In6Ni4La (No. 121) was studied in r²SCAN, where its ρλ product along the least favorable axis equals 44.1 ×10⁻¹⁶ Ω m².
LaY2Ni3In3 (Amm2) was studied in r²SCAN, where its ρλ product along the least favorable axis equals 32.5 ×10⁻¹⁶ Ω m².
Within r2SCAN+U, MnBiO3 (No. 9) is found to have a ρλ product along the least favorable axis of 142 ×10⁻¹⁶ Ω m² and a degree of spin polarization of the current of 100 %.
Ca4Mn3SbO12 (P-1) was studied in r2SCAN+U, where its ρλ product along the least favorable axis equals 65.3 ×10⁻¹⁶ Ω m² and its degree of spin polarization of the current equals 100 %.
NiVAs (No. 189) was studied in r²SCAN, where its ρλ product along the least favorable axis equals 55.9 ×10⁻¹⁶ Ω m².
Within r²SCAN, Zr6AlS2 (Pnnm) is found to have a ρλ product along the least favorable axis of 69.0 ×10⁻¹⁶ Ω m².
Sn4PdIr3La2 (No. 115) was studied in r²SCAN, where its ρλ product along the least favorable axis equals 42.2 ×10⁻¹⁶ Ω m².
Within r²SCAN, InIrY3 (No. 69) is found to have a ρλ product along the least favorable axis of 34.3 ×10⁻¹⁶ Ω m² and a degree of spin polarization of the current of 13 %.
Within r²SCAN, Al3MnSc2 (No. 166) is found to have a ρλ product along the least favorable axis of 25.9 ×10⁻¹⁶ Ω m².
Within r²SCAN, Al3AuY3 (No. 12) is found to have a ρλ product along the least favorable axis of 42.9 ×10⁻¹⁶ Ω m² and a degree of spin polarization of the current of 5 %.
Within r²SCAN, AlZn3Ca4 (No. 166) is found to have a ρλ product along the least favorable axis of 11.5 ×10⁻¹⁶ Ω m².
Within r2SCAN+rVV10, La6SbS5 (No. 12) is found to have a ρλ product along the least favorable axis of 23.2 ×10⁻¹⁶ Ω m².